r2SCAN+U run on LiFeSi2O6 in I-42d (remark: the magnetic order is undecided) finished: maximum local magnetic moment = 3.82 Bohr magnetons, saturation magnetization = 0.00 T, energy by which FM order is favored over the best competing order = 0.0 meV per magnetic atom
r2SCAN run on Al1 B2 Fe2 Ir2 Mn2 in Cmmm, no. 65 (remark: the magnetic order is undecided) finished: maximum local magnetic moment = 3.40 Bohr magnetons, saturation magnetization = 1.30 T, modulus of the electron spin polarization P(EF) = 86 %, energy by which FM order is favored over the best competing order = 0.0 meV per magnetic atom